[PBEsol] AlSr3N3 (space group #176), (0001) facet, 5.3 Å thick film: conduction band minimum below the vacuum level = 2.52 eV
[PBE] AuCu3-type Sn3Y (space group #221), (111) facet, 8.1 Å thick film (remark: doubtful: it includes the strain energy of another functional's geometry): surface formation energy = 0.36 J/m^2